First-principles data

As2CdPb (space group #122), neutral As on the Cd site, 32-atom simulation cell, with respect to the elemental phases by GGA-PBEsol -> defect formation energy 1.10 eV
NbPd14Ag (space group P4/mmm), neutral Pd vacancy (site 3 of 5), 32-atom cell, from the pure elements by HSE06 (remark: doubtful: it includes the strain energy of another functional's geometry) -> defect formation energy 1.56 eV
GaAl5As3Sb3 (space group Pm), neutral Al-on-Sb antisite (site 2 of 3), 48-atom cell, from the pure elements by r²SCAN+rVV10 (remark: doubtful: it includes the strain energy of another functional's geometry) -> defect formation energy 2.76 eV
Mg3Hf2TaN6 (space group C2/m), neutral Mg vacancy (site 2 of 2), 36-atom cell, from the pure elements by HSE06 (remark: doubtful: it includes the strain energy of another functional's geometry) -> defect formation energy 1.78 eV
N5Ta3W2 (space group #187), neutral N vacancy (site 2 of 3), 40-atom simulation cell, with respect to the elemental phases by PET-OMAD-S (machine-learned potential) -> defect formation energy 2.33 eV
MnSe3V (space group #6), neutral Mn vacancy, 30-atom simulation cell, with respect to the elemental phases by rVV10 (remark: doubtful: the cells may be in different spin or electronic states, so their differences needn't come from the stated change) -> defect formation energy 0.86 eV
Pd2SeS3 (space group Pc), neutral Se vacancy, 24-atom cell, from the pure elements by LDA (remark: doubtful: it includes the strain energy of another functional's geometry) -> defect formation energy 2.41 eV
CdHg3Te4 (space group #160), neutral Hg vacancy (site 1 of 3), 32-atom simulation cell, with respect to the elemental phases by PBEsol+D3 (remark: doubtful: it includes the strain energy of another functional's geometry) -> defect formation energy 2.07 eV
Ca3Cu3Zn8 (space group #12), neutral Zn vacancy (5-fold site), 28-atom simulation cell, with respect to the elemental phases by r²SCAN -> defect formation energy 1.04 eV
As4GaIn5P2 (space group #156), neutral In vacancy (site 5 of 5), 48-atom simulation cell, with respect to the elemental phases by LDA (remark: doubtful: it includes the strain energy of another functional's geometry) -> defect formation energy 3.32 eV
PbSe6Sn5 (space group #12), neutral Sn vacancy (site 3 of 3), 36-atom simulation cell, with respect to the elemental phases by SevenNet-l3i5 (machine-learned potential) -> defect formation energy 0.35 eV
Mo2CrPtN (space group P4/mmm), neutral Pt vacancy, 30-atom cell, from the pure elements by PET-OMat-S (machine-learned potential) -> defect formation energy 3.09 eV